Simulation summary

Formula  Space group  System  Functional  Result  experiment
hexagonal ScInSe3  P63/mmc  -  SevenNet-0 (machine-learned potential)  frequency of the lowest Γ-point optical mode (negative values denote imaginary frequencies) 31.15 cm⁻¹  -
tetragonal ordered PbS0.2Te0.8  I4/mmm  -  GFN1-xTB (tight binding)  frequency of the lowest Γ-point optical mode (negative values denote imaginary frequencies) -190.6 cm⁻¹  -
PbO  P4/nmm  on the lattice of SnO  DFT-LDA  frequency of the lowest Γ-point optical mode (negative values denote imaginary frequencies) 100.6 cm⁻¹  -
Zn2SeTe  P-4m2  +1% uniaxial strain along [110]  DFT (PBE)  frequency of the lowest Γ-point optical mode (negative values denote imaginary frequencies) 53.62 cm⁻¹  -
tetragonal Al2GaInN4  I-4  -  DFT (PBEsol)  frequency of the lowest Γ-point optical mode (negative values denote imaginary frequencies) 174.9 cm⁻¹; average high-frequency dielectric constant 5.685  -
GeSiO4  Cmmm  +1.6% biaxial strain in the (001) plane  DFT (PBE)  frequency of the lowest Γ-point optical mode (negative values denote imaginary frequencies) 187.5 cm⁻¹  -
tetragonal AlYIn2N4  I-4  -  MACE-MPA-0 (machine-learned potential)  frequency of the lowest Γ-point optical mode (negative values denote imaginary frequencies) 130.3 cm⁻¹  -
monoclinic ordered Cd0.75Zn0.25Se  Pm  at 2 gigapascals  DFT (PBEsol)  frequency of the lowest Γ-point optical mode (negative values denote imaginary frequencies) 27.62 cm⁻¹  -
LiBGeO4  I-4  -  r2SCAN meta-GGA  frequency of the lowest Γ-point optical mode (negative values denote imaginary frequencies) 241.9 cm⁻¹; average high-frequency dielectric constant 2.872; orientationally averaged refractive index in the long-wavelength limit 1.695; ne − no 0.011  refractive index = 1.6857 (at 589 nm, middle principal value)
rhombohedral Sr2NCl  R-3m  (0001) biaxial strain, ε = +1%  CHGNet 0.3.0+D3(BJ) (machine-learned potential)  frequency of the lowest Γ-point optical mode (negative values denote imaginary frequencies) 70.81 cm⁻¹  -
orthorhombic TiZrN2I2  Pmm2  -  PET-OMAD-S+D3(BJ) (machine-learned potential)  frequency of the lowest Γ-point optical mode (negative values denote imaginary frequencies) 48.05 cm⁻¹  -
1T-PtSe2  P-3m1  (0001) biaxial strain, ε = -3%  PBE+D3(BJ)  frequency of the lowest Γ-point optical mode (negative values denote imaginary frequencies) 166.6 cm⁻¹  -
rhombohedral Pb2NI  R-3m  -  DFT-LDA  frequency of the lowest Γ-point optical mode (negative values denote imaginary frequencies) 32.06 cm⁻¹  -
rhombohedral Zn2MgO3  R3  at 15 gigapascals  DFT (PBEsol)  frequency of the lowest Γ-point optical mode (negative values denote imaginary frequencies) 92.79 cm⁻¹; average high-frequency dielectric constant 3.967; orientationally averaged refractive index in the long-wavelength limit 1.992  -
rhombohedral GaYN2  R-3m  -  DFT (PBEsol)  frequency of the lowest Γ-point optical mode (negative values denote imaginary frequencies) 91.58 cm⁻¹  -
cubic ordered AlSb0.25As0.75  P-43m  -  PW91  frequency of the lowest Γ-point optical mode (negative values denote imaginary frequencies) 83.09 cm⁻¹  -